First-principles data

Task: estimate the BLYP result for the (100) surface of tetragonal LaOCl (P4/nmm) (12.4 Å film).
Answer: calculated min. direct gap 4.316 eV

Q: What does PBE give for a slab cut parallel to the (100) plane of PtGe2 (around 12 angstroms thick, outermost germanium swapped out for lead)?
A: The average nearest-neighbor distance ⟨dNN⟩ is 2.555 Å, the thickness between the outermost atoms is 11.78 Å and the nearest-neighbour distance from a substitution site to the rest of the slab is 2.862 Å.